Computed values

Mn2B (dimanganese boride) [I4/mcm], (101)-oriented surface, 4.7 Å film; DFT (PBEsol) (remark: doubtful); magnetization M 1.00 μB per atom
Ni2Pt [C2/m], (100)-oriented surface, 3.9 Å film; hybrid DFT (HSE06); magnetization M 0.97 μB per atom
CoFCl [P21/m]; DFT (r2SCAN); magnetization M 1.00 μB per atom
Ga3Co4Ta [I4/mmm], (100)-oriented surface, 6.1 Å film; HISS; magnetization M 0.72 μB per atom
RuHfPb2O6 [I4/m], (100)-oriented surface, 5.6 Å film; DFT (r2SCAN) (remark: doubtful: the run may have ended in a false, metastable or unconverged electronic or spin state); magnetization M 0.00 μB per atom
In5Ti4Sc [P4/mmm]; vdW-DF-cx (remark: doubtful); magnetization M 0.00 μB per atom
NiCo2Y3 [P4/mmm], (110)-oriented surface, 7.0 Å film; r2SCAN+rVV10; magnetization M 0.21 μB per atom
FeAl (iron monoaluminide) [Imma], (001)-oriented surface, 8.2 Å film; DFT (r2SCAN); magnetization M 1.24 μB per atom